{"compound": "Pd3Se", "space_group": "Cmcm", "system": "(112) slab", "method": "BEEF-vdW, on RPBE's structures", "CH3 adsorption energy (BEEF-vdW) [eV]": 1.02}